First-principles data

Experimentally, Sb2O3 (Pccn) has an optical gap of 3.3 eV (orthorhombic). HSE06@PBE gives Sb2O3 (Pccn) a theoretical VBM–CBM gap of 2.84 eV. HSEsol gives BaZn2Si (P63/mmc) a theoretical VBM–CBM gap of 0.00 eV. DFT-PBEsol predicts that MgGeAl$_{2}$In$_{2}$Se$_{8}$ (Cm, #8) (on the lattice of MgGeAl2In2S8) has a theoretical VBM–CBM gap of 0.00 eV. DFT (LDA) gives Pd$_{5}$Cu$_{4}$ (I4/mmm, #139) (+2% biaxial strain in the (100) plane) a theoretical VBM–CBM gap of 0.00 eV. As measured, Li2ZnGeS4 (β, monoclinic, Pc) has a band gap of 3.49 eV. TPSSh predicts that Li2ZnGeS4 (Fmm2) has a theoretical VBM–CBM gap of 3.18 eV. TASK gives Ca3Al3Ge2NbO14 (P321) a theoretical VBM–CBM gap of 4.92 eV. rVV10 gives C$_{5}$H$_{4}$N$_{2}$O$_{3}$Se$_{2}$ (P-1, #2) (on the lattice of C5H4N2O3S2) a theoretical VBM–CBM gap of 1.80 eV. HSE06+D3 predicts that C$_{4}$H$_{6}$N$_{4}$O$_{3}$S$_{2}$ (P-1, #2) (at 1 GPa) has a theoretical VBM–CBM gap of 4.44 eV. DFT-PBEsol gives Au$_{2}$SnBi (Pmma, #51) a theoretical VBM–CBM gap of 0.00 eV. DFT-HSE06 gives In5N2As2Sb (R3m) (+2% uniaxial strain along [0001], other dimensions held) a theoretical VBM–CBM gap of 0.00 eV. r2SCAN+D3(BJ) gives thiourea (thiocarbamide) (Pnma, #62) (+1.2% uniaxial strain along [001]) a theoretical VBM–CBM gap of 3.68 eV. PBEsol+DMFT gives Fe$_{5}$BGe$_{2}$ (I4/mcm, #140) (+1% biaxial strain in the (100) plane) a theoretical VBM–CBM gap of 0.00 eV.